Simulation summary

| Compound | Symmetry | Functional | Remark | Energy of mixing from YB2 and ScB2 in the P6/mmm structure [meV/atom] |
|---|---|---|---|---|
| Y3ScB8 | P6/mmm | rSCAN | doubtful: it includes the strain energy of another functional's geometry | 20.63 |